1. diamond cubic Si (space group Fd-3m), In on Si's site next to interstitial C, charge -1, Cs symmetry, local vibrational mode: the 3rd highest of 3, mostly of atoms other than the defect's C: HSE06 at r2SCAN's lattice harmonic frequency calculated in the 64-atom host supercell with one k-point 558 cm-1